Co3NiSi8 (space group P4/mmm), aluminum-on-cobalt substitution (AlCo) (site 1 of 2), 1 out of 12
functional: r2SCAN+rVV10
density of states within about 0.4 eV of the Fermi level: 0.202 states/eV per atom

BaPt4B4 (space group I4/m), carbon-on-boron substitution (CB), 1 out of 12
functional: DFT (PBEsol)
density of states within about 0.4 eV of the Fermi level: 0.243 states/eV per atom

AgAlSiTe2Se2 (space group C2)
functional: DFT-LDA
remark: doubtful
hole mass (harmonic mean over directions): 0.772 m_e

CoNi2Au3Sn6 (space group C2/m)
functional: r2SCAN meta-GGA
density of states within about 0.4 eV of the Fermi level: 0.455 states/eV per atom

Na5NpO6 (space group C2/m), potassium-on-sodium substitution (KNa) (site 3 of 3), 1 out of 15
functional: HSE06 hybrid DFT
computed widest gap near the Fermi level: 3.309 eV
computed gap between filled and empty levels: 3.309 eV

AuCu3In(001) surface (space group Imma), film 12.7 angstroms in thickness
functional: HSE06 hybrid DFT
remark: doubtful: it includes the strain energy of another functional's geometry
surface energy: 1.09 J/m2

Y3InN (space group Pm-3m)
functional: HSE06 hybrid DFT
computed band gap: 0.00 eV

Co3Pd2Ni3 (space group P3m1)
functional: MGGAC
density of states within about 0.4 eV of the Fermi level: 0.990 states/eV per atom
spin polarisation near the Fermi level: -70.10 %
largest spin moment on one atom: 2.054 μB

MgCd2Se2Te (space group P3m1), neutral interstitial hydrogen atom (H_i), relative to the pure elements, supercell of 24 atoms
functional: r2SCAN meta-GGA
defect formation energy: 2.13 eV

Pb4SnSe2Te3(010) surface (space group Cm), film 6.7 angstroms in thickness
functional: DFT (PBEsol)
electron affinity: 4.08 eV

Tl3NbO4 (space group Imm2)
functional: r2SCAN meta-GGA
lattice constant a: 6.181 Å
lattice constant b: 8.410 Å
lattice constant c: 6.592 Å

Pb3SeTe2(010) surface (space group Pmmn), film 6.4 angstroms in thickness
functional: r2SCAN meta-GGA
ionization energy: 4.62 eV

Ga8Se3S5 (space group Cm)
functional: rev-vdW-DF2
energy of formation: -0.67 eV/atom

φ-AgIn2 (space group I4/mcm), niobium-on-indium substitution (NbIn), 1 out of 16
functional: DFT (PBEsol)
density of states within about 0.4 eV of the Fermi level: 0.469 states/eV per atom

VSiC2 (space group P3m1)
functional: HSE12
density of states within about 0.4 eV of the Fermi level: 0.171 states/eV per atom

CaCuO2(110) surface (space group Cmmm), film 8.1 angstroms in thickness
functional: r2SCAN meta-GGA
work function: 5.93 eV

In3GaAl2Sb6 (space group P2), Si substituting for Al, 1 in 4
functional: DFT (PBEsol)
remark: doubtful
substitution energy: 1.20 eV

TiWCN (space group P3), niobium-on-titanium substitution (NbTi) (site 3 of 3), 1 out of 9
functional: r2SCAN meta-GGA
lattice constant a: 5.145 Å
lattice constant c: 5.694 Å
mean distance from the doped site to its 6 nearest neighbours: 2.161 Å
change in volume per atom: 0.645 %

GaAl3As3Sb (space group P3m1), neutral aluminum-on-antimony antisite defect (AlSb), relative to the pure elements, supercell of 32 atoms
functional: DFT (PBEsol)
remark: doubtful
defect formation energy: 1.74 eV

La4Se7S (space group P1)
functional: r2SCAN meta-GGA
energy of formation: -2.05 eV/atom

Sr3AsBi (space group Pmmn), (100) surface, 4.8 Å film
functional: HSE06 hybrid DFT
computed band gap: 0.32 eV

LaY4(10-11) surface (space group R-3m), film 9.2 angstroms in thickness
functional: r2SCAN meta-GGA
work function: 3.01 eV

Fe4PdNi5(110) surface (space group Pmmm), film 6.1 angstroms in thickness
functional: HSE06 hybrid DFT
remark: doubtful: it includes the strain energy of another functional's geometry
surface energy: 1.81 J/m2

Sn2PtSe4S2 (space group C2/m)
functional: HLE17
computed band gap: 1.05 eV